Calculated properties

I3NNa6 [Fm-3m]
functional: PET-MAD-S 1.6 (machine-learned potential)
formation energy: -0.9 eV atom⁻¹

Ba3FeO9Ru2 [P63/mmc]
functional: PBE+U
formation energy: -2.3 eV atom⁻¹